Computed values

When MgBe₂Ta₆O₁₁ (space group P-3m1) (temperature: 300) is calculated with Boltzmann equation in PET-MAD, on a structure that the potential relaxed and DFT didn't, the LTC in the most thermally resistive direction at 300 K from the phonon Boltzmann equation with MLIP force constants is 10.03 W/mK, the max-to-min anisotropy ratio of the phonon thermal conductivity at 300 K from BTE calculations with a machine-learned force field is 1.04, the MLIP-BTE average κ_lat at 300 K with no isotope scattering is 10.29 W/mK, the avg. phonon linewidth/frequency (300 K, BTE, ML potential) is 1.02 %, the ratio of coherences' conductivity κC to total lattice thermal conductivity at 300 K (Boltzmann equation, machine-learned force field) is 1.82 % and the proportion of heat-carrying phonon scattering due to 4-phonon interactions at 300 K (Peierls-Boltzmann equation, machine-learning force field) is 2.8 %. We ran r2SCAN, with a whole hole on sinoite (Si₂ON₂) (element: O, hole: whole) and found that its O K-edge E0 (first inflection, FCH) is 536.0 eV, its position of the lowest-energy peak in the oxygen K-edge X-ray absorption spectrum calculated with a full 1s core hole is 536.5 eV, its absorption cross-section at the first O K-edge peak with a full core hole is 1.648 Mb and its energy of the strongest O K-edge peak (full core hole) is 536.5 eV. When CsAu₂ (space group Immm) is calculated with r2SCAN+rVV10, the net magnetic moment μ is 0.00 μB/atom. When Ho₁₃Cr₅Sb₆O₄₂ (space group C2/m) (temperature: 300) is calculated with r2SCAN+U (remark: without scattering by spins), the average lattice thermal conductivity of the isotopically pure crystal at 300 K (BTE, r2SCAN+U) is 2.25 W/mK. We ran HSE06+D3 on YInTeSe (space group R3m) and found that its atomic volume is 29.4 Å^3/atom. When Pb₂AlTaO₆ (space group Fm-3m) is calculated with r²SCAN, the compression modulus is 192 GPa. We ran r2SCAN+rVV10 on Sc₂SnSe₄ (space group Cmcm) and found that its shear modulus μ is 29 GPa and its modulus of elasticity is 74 GPa. When Sc₂In₈O₁₁ (space group I4/m) (temperature: 900, bands: hse06, carriers: electrons, doping: 19) is calculated with AMSET without the carriers' screening of phonons (r2SCAN's bands fitted to HSE06's, with spin-orbit coupling), the AMSET thermopower at n = 10¹⁹ cm⁻³ and T = 900 K is -270 μV/K, the peak n-type thermoelectric power factor S²σ at 900 K from AMSET is 3.2 μW/(cm K²), the (S²σ)_max along the best-performing axis (n-type, T = 900 K, AMSET) is 4.8 μW/(cm K²), the AMSET peak σS² along the most favourable axis divided by σS² along the least favourable axis at equal n-type doping and 900 K is 1.9 and the ZT at optimal n-type doping (T = 900 K, assumed κL) is 0.24. When Y3CCl3 (space group I4132) is calculated with r2SCAN, for the best-conducting or the mean polarisation (remark: above a zero of ε1 at 1.50 eV that is too damped to count), the first plasmon energy Ep (best-conducting or mean polarisation) is 12.11 eV. We ran HSE06 with independent particles, at long wavelengths on BiTeF (space group P4/nmm) (wavelength: 193) and found that its zero-frequency refractive index n(0) from HSE06 bands in the IPA is 4.71 and its long-wavelength birefringence in the independent-particle approximation with HSE06 bands is 1.997. When γ-Mg₂GeO₄ (temperature: 300, mass of: Mg, mass: 58.7) is calculated with Boltzmann equation in r2SCAN, with Mg's mass set to 58.7, the directionally averaged κL at 300 K from the r2SCAN phonon BTE with one element's mass altered is 29.61 W/mK, the maximum directional κL at 300 K from the r2SCAN phonon Boltzmann transport equation with one element's mass modified is 29.61 W/mK, the r2SCAN BTE phonon thermal conductivity κph in the direction of poorest heat conduction at 300 K, with one element assigned a different mass is 29.61 W/mK, the ratio of κph along the most conductive direction to that along the least conductive at 300 K with one element assigned a different mass (Boltzmann transport, r²SCAN meta-GGA) is 1.00, the mean phonon thermal conductivity of the isotopically pure crystal at 300 K from the Boltzmann transport equation in r2SCAN, with the mass of one element altered is 30.75 W/mK and the mean fractional linewidth ⟨Γ/ω⟩ at T = 300 K from the phonon BTE (r2SCAN, one element assigned a different mass) is 1.13 %. We ran isotropic Eliashberg theory in r2SCAN on Be₂Al (space group Fd-3m) (spin-orbit: if heavy) and found that its r2SCAN-based isotropic Migdal–Eliashberg critical temperature corrected for spin-orbit interaction where applicable is 6.8 K. When La₂ThO (space group P4/nmm) is calculated with r2SCAN+rVV10, the max. atomic moment is 0.12 Bohr magnetons, the μ0M is 0.08 T, the magnitude of the spin polarisation of the Fermi-level density of states is 1 % and the lowest energy among non-FM spin configurations, referenced to FM is 10 meV per magnetic atom. We ran phonons alone in PBEsol, at 300 K on Sc₂Mg₁₂N₃ (space group P-3m1) and found that its electron mean free path λ (300 K) is 14.6 nm. When Fe3Pd2 (space group P4/mmm) is calculated with r²SCAN, the net magnetic moment μ is 1.96 μB/atom. When MgCdSe4 (space group P21/c) is calculated with r2SCAN+rVV10, the net magnetic moment μ is 0.00 μB/atom. We ran r²SCAN on Rb₂GaAlSn₄ (space group P2₁) and found that its compression modulus is 36 GPa. We ran r²SCAN on the (0001) surface of Ti2InN (space group P63/mmc) and found that its surface energy σ is 1.92 J/m². We ran HSE06+D3, of the electrons alone, at long wavelengths on TeS₂ (space group R-3m) and found that its birefringence magnitude is 1.593 and its refractive index is 3.797. We ran the Boltzmann equation for a metal (r2SCAN, scaled by Ziman's formula, with PBEsol's spin-orbit correction) on La₂BiTe (space group R-3m) (spin-orbit: if heavy) and found that its electrical resistivity due to phonon scattering at 77 K in the Ziman approximation, using r2SCAN with any correction for spin-orbit interaction is 5.71 μΩ-cm. We ran r²SCAN on Cs₂TlCuVTe₄ (space group P2₁2₁2₁) and found that its atomic volume is 38.1 Å^3/atom. When Bi₂TiO₅(310) surface (space group Cmc2₁) is calculated with r²SCAN, the surface energy σ is 0.63 J/m². When Ba2HfS4 (space group I4/mmm) is calculated with r²SCAN, the r2SCAN electronic dielectric constant is 6.15. When Ga₉As₈N (space group P1) is calculated with HSE, the n-type Fermi surface complexity factor Nv*K* from HSE06 is 0.9, the HSE06 electron effective mass along the lightest direction is 0.07 m_0, the HSE06 electron effective mass along the heaviest direction is 0.08 m_0, the min[E_CB2(k) − E_CB1(k)] for k near the CBM (HSE06) is 1.1 eV, the assured n-type complexity factor calculated with the HSE06 hybrid functional is 0.9 and the assured electron density-of-states effective mass (HSE06) is 0.07 m_0.